Formula  System  Functional  Remark  Result
near-interface In vacancy with H incorporated in an amorphous Al₂O₃/bixbyite In₂O₃(001) stack  located in bixbyite-type In₂O₃ at a distance of 3.7 Å from interface 1  DFT-HSE06  one site in one model; this method missed its lab check  Fermi contact coupling of 17O at the atom carrying the most spin, charge state -1 -50.8 MHz
interstitial-type O defect near the boundary of non-crystalline Al₂O₃ on non-crystalline InGaZnO₄  0.5 Å inside a-InGaZnO₄ from interface 1, coordinated by 1 O (q = +2) or by 2 Ga and 1 Zn (q = -2)  DFT-HSE06  one site in one model; the defect moves or rebonds away from this site; this method missed its lab check  Fermi contact coupling of 17O at the atom carrying the most spin, charge state -1 -48.4 MHz
an O vacancy with added 2 F near the interface of amorphous HfO2 on amorphous In2O3  0.6 Å into the amorphous In2O3 from interface 1  DFT-HSE06  one site in one model; this method missed its lab check  Fermi contact coupling of 17O at the atom carrying the most spin, charge state +1 -59.0 MHz
interstitial O near the interface of amorphous HfO2 on amorphous InGaZnO4  3.9 Å into the amorphous HfO2 from interface 1, bonded to 3 Hf + 1 O at charge +2, bonded to 3 Hf at charge -2  DFT-HSE06  one site in one model; this method missed its lab check  Fermi contact coupling of 17O at the atom carrying the most spin, charge state +1 -54.0 MHz
interstitial-type O defect near the boundary of non-crystalline SiO₂ on non-crystalline InGaZnO₄  charge-dependent bonding (+1: 1 In + 1 O, -2: 3 In), 3.0 Å within a-InGaZnO₄ from interface 2  DFT-HSE06  one site in one model; this method missed its lab check  Fermi contact coupling of 17O at the atom carrying the most spin, charge state -1 -59.0 MHz
interstitial-type O defect near the boundary of non-crystalline HfO₂ on non-crystalline In₃GaZn₂O₈  1.8 Å into the amorphous In3GaZn2O8 from interface 1, bonded to 1 Hf + 1 O at charge +2, bonded to 1 Hf + 2 Zn at charge -2  DFT-HSE06  one site in one model; its depth differs with its charge; this method missed its lab check  Fermi contact coupling of 17O at the atom carrying the most spin, charge state +1 -51.4 MHz
interstitial-type O defect near the boundary of non-crystalline HfO₂ on non-crystalline InGaZn₄O₇  2.8 Å into the amorphous InGaZn4O7 from interface 1, bonded to 1 In + 1 O + 1 Zn at charge +1, bonded to 1 Ga + 3 Zn at charge -2  DFT-HSE06  one site in one model; this method missed its lab check  Fermi contact coupling of 17O at the atom carrying the most spin, charge state +1 -51.6 MHz
H interstitial near where Al₂O₃ meets the (0001) face of Al₀.₂₅Ga₀.₇₅N  3.8 Å inside the amorphous Al₂O₃ from interface 1, where it meets the Ga face (0001) of Al₀.₂₅Ga₀.₇₅N, charge +1 geometry bonded to 1 O, charge -1 geometry bonded to 2 Al  DFT-HSE06  one site in one model; this method missed its lab check  Fermi contact coupling of 17O at the atom carrying the most spin, charge state 0 -130.9 MHz
O vacancy with 2 added F atoms near the amorphous HfO₂/amorphous InGa₃Zn₂O₈ interface  1.0 Å deep in a-HfO₂, measured from interface 1  DFT-HSE06  one site in one model; this method missed its lab check  Fermi contact coupling of 17O at the atom carrying the most spin, charge state +1 -62.1 MHz
interstitial-type H defect near the boundary of non-crystalline Al₂O₃ on non-crystalline InGa₃Zn₂O₈  4.0 Å inside a-InGa₃Zn₂O₈ from interface 1, coordinated by 1 O (q = +1) or by 1 Ga and 1 Zn (q = -1)  DFT-HSE06  one site in one model; this method missed its lab check  Fermi contact coupling of 17O at the atom carrying the most spin, charge state 0 -52.2 MHz
O dangling bond on a single Si near the SiO₂/Si(001) interface (model 4)  7.4 Å deep in a-SiO₂, measured from interface 1  DFT-HSE06  one site in one model; this method missed its lab check  Fermi contact coupling of 17O at the atom carrying the most spin, charge state 0 -34.8 MHz